Crystal  Symmetry  Method  Remark  Surface energy [J/m2]
orthorhombic AgAsSe(010) surface  No. 62  r2SCAN  -  0.3
cubic ThMg2(111) surface  No. 227  r2SCAN  -  1.1
rhombohedral KIrS2(10-17) surface  No. 166  r2SCAN  -  0.6
tetragonal NdZnAsO(102) surface  No. 129  r2SCAN  -  0.7
tetragonal CdGaAlTe4(110) surface  No. 82  r2SCAN  may be polar  0.5
hexagonal Tl3OCl(30-31) surface  No. 194  r²SCAN+rVV10  -  0.3
tetragonal Ti2Ge(001) surface  No. 140  r2SCAN  -  2.1
rhombohedral Ag2ZrTeO6(01-15) surface  No. 148  r2SCAN  may be polar  1.2